Calculated properties

NaBi3S5 in C2/c
functional: r2SCAN, of the electrons alone, at long wavelengths
birefringence magnitude: 0.443
refractive index: 3.137

CaCdTi2O6 in No. 11
functional: r2SCANh, of the electrons alone, at long wavelengths
birefringence magnitude: 0.053
refractive index: 2.358

Pb2Bi2Ti4O13 in Imm2
functional: HSE06, of the electrons alone, at long wavelengths
birefringence magnitude: 0.136
refractive index: 2.509

Hg2MoO4 (mercury(I) molybdate) in No. 13
functional: r2SCAN, of the electrons alone, at long wavelengths
birefringence magnitude: 0.681
refractive index: 2.475